Simulation summary

Sb₂S₃ (space group Pmn2₁, no. 31)
functional: PET-MAD-S 1.6+D3(BJ) (machine-learned potential)
lowest optical phonon at the zone centre (negative if imaginary): 32.80 cm⁻¹

Na2MoO2Se2 (space group C2/c)
functional: r2SCAN
lowest optical phonon at the zone centre (negative if imaginary): 33.25 cm⁻¹
mean electronic relative permittivity: 4.024
long-wavelength refractive index (mean over directions): 2.006